Simulation summary

Compound  Space group  Functional  Average DOS within approximately ±0.2 eV of the Fermi level [states/eV per atom]  Mean Fermi velocity ⟨v_F⟩ [10⁵ m/s]  VRH shear modulus G [GPa]  Hill-averaged Young's modulus [GPa]  Elastic constant C11 [GPa]  Elastic constant C12 [GPa]
YRu  Pm-3m  HSE06  0.488  9.156  54.11  141.1  227.2  66.23